Simulation summary

Pb$_{2}$SSe [R$\bar{3}$m, #166], (11$\bar{2}$0) surface, 4.2-Å-thick slab
functional: DFT (PBEsol)
mean nearest-neighbour (NN) spacing: 2.724 angstrom
extent of the slab's atomic coordinates along the surface normal: 2.001 angstrom
separation of the closest pair of atoms: 2.692 angstrom

HfZrCrN$_{3}$ [P3m1, #156], neutral Cr on the Zr site, supercell size: 36 atoms
functional: r2SCAN meta-GGA
electronic DOS in a window of about ±0.4 eV centered on the Fermi energy: 0.297 states/eV per atom
near-E$_{F}$ spin polarization: 20.06 %
total magnetic moment per cell: 3.667 μB
largest local magnetic moment (spin contribution): 2.657 μB

T2-MgAl$_{2}$C$_{2}$, substitutional Ag on the Mg site, substituted fraction x = 1/9
functional: r2SCAN+D3(BJ)
remark: doubtful
total magnetic moment per cell: 1 μB
largest local magnetic moment (spin contribution): 0.159 μB

La4Mg3Zn [Im-3m]
functional: r2SCAN meta-GGA
electronic DOS in a window of about ±0.4 eV centered on the Fermi energy: 0.956 states/eV per atom
Hill-averaged shear modulus G$_{H}$: 22.23 GPa
isotropic Young's modulus in the Voigt–Reuss–Hill (VRH) scheme: 55.49 GPa
maximum zone-centre phonon frequency ω$_{max}$ of the modelled cell: 211.0 cm-1
E$_{mix}$ (ref. LaZn and LaMg, both Pm$\bar{3}$m): 23.96 meV per atom
VRH Poisson's ratio: 0.248